Computed values

Compound	Space group	Case	experiment	Method	Remark	me* [m_e]
GeScSbTe4	R3m	-	-	r²SCAN	doubtful: the gap is so narrow that the bands may be inverted	0.21
CsLiTa2O6	P4/mmm	-	-	PBEsol	-	0.39
CdHgBe3Se5	Imm2	+2.4% uniaxial strain along [100], other dimensions held	-	vdW-DF2	-	0.14
YAgZnP2	P3m1	-	-	PBE	-	0.37
HfSn2S5Se	P3m1	-	-	r2SCAN+D3(BJ)	-	0.49
Al2TaNbN4O2	P1	-2.4% uniaxial strain along [100]	-	PBE	doubtful	4.13
α-PbF2	-	+3.6% biaxial strain in the (001) plane, other dimensions held	-	vdW-DF-cx	-	0.87
Ba2ZrTiO6	Amm2	-	-	LDA	-	0.63
MoS2	R3m	on the lattice of MoSe2	MoS2 (P63/mmc): electron mass = 0.85 m_e (approximate, electron-doped surface layer, density of order 1e13 cm-2, ARPES)	rev-vdW-DF2	-	0.60
MgZnO2	R-3m	-	-	RPBE	-	0.26
Mg4GeSiO8	P3m1	+0.75% biaxial strain in the (10-10) plane	-	PBEsol	-	0.40
K2N2O3S3	Pm	-	-	PBEsol	doubtful	1.12
ZnO	F-43m	+1.8% shear strain between [001] and [110]	unstrained ZnO (phase not stated): electron mass = 0.27 m_e (4 K)	r²SCAN	-	0.18
BaSrTi2O6	I4mm	+1.5% uniaxial strain along [100]	-	PBEsol	-	0.57
Ruddlesden-Popper Sr2ZrO4	-	+0.8% biaxial strain in the (001) plane	-	PBE	doubtful	0.55
Zr3HfO8	P-4m2	+1% biaxial strain in the (001) plane	-	PBE	-	0.82